Simulation summary

When the reaction BH3(g) → BH2* + H* (dissociative adsorption) at the two atoms of one dimer (bare Si and bare Si) on clean strained-Si (001) surface (2×1, −3.0% in-plane strain) (periodic surface cell, 2.22 nm²) is calculated with rev-vdW-DF2//r2SCAN+rVV10 (remark: not checked against measurements), the binding energy before reaction (negative if bound) is -1.89 eV and the energy change on going from the separated reactants to the product is -1.86 eV.